DFT results

1. SrAuZn<sub>11</sub> [P-1], V<sub>Zn</sub><sup>0</sup> (next to 1 Au, 1 Sr and 12 Zn), 26-atom supercell: r2SCAN meta-GGA DOS within ~0.4 eV of E<sub>F</sub> 0.317 states/eV per atom
2. Pd<sub>4</sub>Ni (101) [I4/mmm], 8.1 Å slab: vdW-DF-cx specific surface energy 2.3 J/m²
3. LaCoSb2 [P4/nmm]: DFT (PBEsol) magnetic moment 0.2 Bohr magnetons per atom
4. Mn<sub>5</sub>Rh (10-10) [P-62m], 7.5 Å slab: DFT (PBEsol) (remark: doubtful) mean NN distance 2.412 Å, film thickness (nucleus to nucleus) 6.762 Å, minimum interatomic distance 2.347 Å
5. ZrCr6P4 [P-6m2]: DFT (PBEsol) lattice constant a 7.003 Å, length of lattice vector c 3.161 Å, mass density 6.520 g/cm³, mean NN distance 2.340 Å, average nearest-neighbor distance around Cr (CN = 4) 2.312 Å
6. Ta<sub>3</sub>Al, (010) film, approximately 10 Å thick, indexed in the ordered unit cell, with Ga on the outermost Al sites: HSE12 DOS within ~0.2 eV of E<sub>F</sub> 0.446 states/eV per atom
7. SrCuO<sub>2</sub> (100) [Cmcm], 7.2 Å slab: DFT (PBEsol) specific surface energy 0.9 J/m²
8. TiCoNi<sub>2</sub>Al<sub>2</sub> [Cmmm]: r2SCAN meta-GGA DOS within ~0.2 eV of E<sub>F</sub> 0.517 states/eV per atom
9. ZrTi<sub>5</sub>C<sub>6</sub> [C2/m]: r2SCAN+SOC DOS within ~0.4 eV of E<sub>F</sub> 0.140 states/eV per atom
10. SnGe<sub>5</sub> (010) [P2<sub>1</sub>/m], d<sub>slab</sub> = 8.2 Å, hydrogen termination: vdW-DF-cx CBM depth below vacuum 3.7 eV
11. YZr2Zn9 [C2/m], Ta substituting for Zr, 1 in 6: GAM (remark: doubtful: it includes the strain energy of another functional's geometry) substitutional energy 0.9 eV
12. MgCu<sub>2</sub>P<sub>2</sub>O<sub>8</sub> [P1]: B3LYP computed gap between the highest occupied and lowest unoccupied levels 3.523 eV, maximum spin magnetic moment on a single atom 0.774 μB
13. MnBSi [P21/m], (010) surface, 5.7 Å film: r2SCAN meta-GGA (remark: doubtful) specific surface energy 2.2 J/m²
14. Cu<sub>2</sub>CoTi<sub>3</sub>S<sub>8</sub> [R-3m], As<sub>S</sub> (next to 1 Cu and 3 Ti), 1-in-16 replacement: optPBE-vdW (remark: doubtful: it includes the strain energy of another functional's geometry) substitutional energy 2.0 eV
15. Sc<sub>3</sub>Zr, (0001) film, thickness ≈ 8 Å: r2SCAN meta-GGA vacuum work function 3.9 eV
16. LaRhGe (11-20) [P6<sub>3</sub>/mmc], 8.5 Å slab: r2SCAN+SOC (remark: doubtful: it includes the strain energy of another functional's geometry) specific surface energy 1.2 J/m²